{"compound": "LaVAl2", "space_group": "P-1", "method": "r²SCAN", "enthalpy of formation [eV atom⁻¹]": -0.34}
{"compound": "CuGa2", "space_group": "Fm-3m, No. 225", "method": "r²SCAN", "enthalpy of formation [eV atom⁻¹]": -0.10}
{"compound": "La2PdAg2Bi4", "space_group": "P21/m, No. 11", "method": "r²SCAN+rVV10", "enthalpy of formation [eV atom⁻¹]": -0.67}
{"compound": "Y4MnFe3O12", "space_group": "Pc, No. 7", "method": "r²SCAN", "enthalpy of formation [eV atom⁻¹]": -2.86}
{"compound": "TaW2N5", "space_group": "Cmcm, No. 63", "method": "r²SCAN", "enthalpy of formation [eV atom⁻¹]": -0.64}
{"compound": "Zn2Ni2O5", "space_group": "C2/m", "method": "r²SCAN+U", "enthalpy of formation [eV atom⁻¹]": -1.23}
{"compound": "CaNi4Ga2", "space_group": "P42/mnm, No. 136", "method": "r²SCAN", "enthalpy of formation [eV atom⁻¹]": -0.34}
{"compound": "ordered In1.5Al0.5O3", "space_group": "Ia-3, No. 206", "system": "ISPIN = 1", "method": "r²SCAN+U", "enthalpy of formation [eV atom⁻¹]": -2.23}
{"compound": "CuFeO(AsO4)", "space_group": "Pnma, No. 62", "method": "r²SCAN", "enthalpy of formation [eV atom⁻¹]": -1.29}
{"compound": "K3Mn5Al2Ge2O18", "space_group": "P1, No. 1", "method": "r²SCAN+rVV10", "enthalpy of formation [eV atom⁻¹]": -2.27}
{"compound": "SrCuScF6", "space_group": "C2/m, No. 12", "method": "r²SCAN", "enthalpy of formation [eV atom⁻¹]": -3.55}
{"compound": "PdIn2SiSe6", "space_group": "P-1", "method": "r²SCAN+rVV10", "enthalpy of formation [eV atom⁻¹]": -0.53}
{"compound": "4H-strontium manganite", "method": "r²SCANh", "enthalpy of formation [eV atom⁻¹]": -2.57}
{"compound": "BaPdAl2O5", "space_group": "C2, No. 5", "method": "r²SCAN", "enthalpy of formation [eV atom⁻¹]": -2.62}
{"compound": "La2TcC2", "space_group": "Pnma", "method": "r²SCAN", "enthalpy of formation [eV atom⁻¹]": -0.34}
{"compound": "Ni2Pd3", "space_group": "P4/nmm, No. 129", "method": "r²SCAN", "enthalpy of formation [eV atom⁻¹]": 0.03}